When a neutral missing Br atom (VBr) in Cs2BrClF2 (space group No. 107) (supercell of 30 atoms) is calculated with optB86b-vdW, the calculated largest energy gap near the Fermi level is 2.061 eV and the calculated highest occupied to lowest unoccupied eigenvalue gap is 0.874 eV.

We ran HSE06 on HoAu2In (space group No. 225) and found that its net magnetic moment μ is 0.83 μB/atom.

We ran r2SCAN on Sc3IrO (space group No. 167) and found that its calculated band gap is 0.00 eV.

We ran r2SCAN+D3(BJ) on a free-standing 2D crystal of Sb2Te5 (space group No. 12) (N = 2 layers) and found that its calculated lowest direct bandgap is 0.895 eV.

We ran HSE06 on Fr2AgGaF6 (space group No. 225) and found that its calculated largest energy gap near the Fermi level is 4.794 eV and its calculated highest occupied to lowest unoccupied eigenvalue gap is 4.794 eV.

When Pb2Si7Ge (space group No. 8) is calculated with PET-OMAD-S (machine-learned potential), the atomic volume is 23.5 A^3/atom.

When K2MgZrS4 (space group P2/m) is calculated with r2SCAN, the effective mass of electrons is 0.62 m_e.

We ran TASK on B replacing Si (BSi) (site 2 of 5) in triclinic CaSi2O5 (1/8 substitution) and found that its net μ_spin per cell is 1 μB and its maximum local spin moment is 0.677 μB.

When Ni5Si (space group No. 189) is calculated with PBEsol+DMFT, the largest long-lived d-shell local moment in the paramagnetic state is 0.156 μB, the largest instantaneous d-shell magnetic moment is 1.015 μB and the ratio of the quasiparticle effective mass to the band mass is 1.675.

When a (10-10) film of Be2Re (about 11 Å thick, with Hf for the outermost Be) is calculated with r2SCAN, the WF is 3.73 eV.

When the (0001) surface of La2Pd6P (space group No. 166) (17.0 Å thick film) is calculated with r2SCAN, the WF is 4.09 eV.

We ran PBEsol on Mn substituting for Pt in PtPdCuSn (space group I-4m2) (1 in 8) and found that its substitution energy is 1.08 eV.

We ran r2SCAN on As substituting for Si (next to 2 C) in Si4C (space group I41/amd) (1 in 40) and found that its substitution energy is 0.83 eV.

We ran r2SCAN on TaMoS4 (space group No. 51) and found that its N(E) within ~0.4 eV of EF is 0.432 states/eV per atom.

When a neutral missing Cl atom (VCl) (site 2 of 3) in WCl4 (space group No. 12) (supercell of 40 atoms, under chlorine-rich conditions) is calculated with rVV10, the ΔEf is 3.22 eV.

We ran WC on a neutral Hf-on-Ti antisite (HfTi) in HfTiCr4 (space group No. 216) (supercell of 24 atoms) and found that its N(E) within ~0.4 eV of EF is 0.713 states/eV per atom.

When the (10-10) surface of CoIn8 (space group P-62m) (20.2 Å film) is calculated with PBEsol, the WF is 4.20 eV.

We ran PBEsol on the (100) surface of AgAl3 (space group P4/nmm) (7.2 Å film) and found that its surface formation energy is 1.10 J m⁻².

We ran WC on BaAl2O4 (space group P6322) and found that its calculated band gap is 4.01 eV. In the lab, BaAl2O4 (P63) shows a band gap of 5.8 eV (approximate).

When Pd2SnP (space group No. 62) is calculated with r2SCAN, the N(E) within ~0.4 eV of EF is 0.284 states/eV per atom.

We ran vdW-DF-cx on the (10-10) surface of Pb5SnS4Se2 (space group No. 164) (10.9 Å thick film) (remark: doubtful: it includes the strain energy of another functional's geometry) and found that its surface formation energy is 0.58 J m⁻².

We ran MACE-MPA-0 (machine-learned potential) on Co3CuAl4 (space group No. 10) and found that its E_form is -0.41 eV atom⁻¹.

We ran r2SCAN on Au substituting for Mg in Mg2AgInSe4 (space group I-42m) (6.25% Au) and found that its net μ_spin per cell is 1 μB and its maximum local spin moment is 0.221 μB.

When a neutral Ti-on-Pt antisite in Ti4Pt4GeSi3 (space group I-42m) (24-atom cell) is calculated with PBEsol+SOC, the net μ_spin per cell is 3.914 μB, the maximum local spin moment is 1.104 μB and the maximum magnitude of the site-projected orbital moment is 0.018 μB.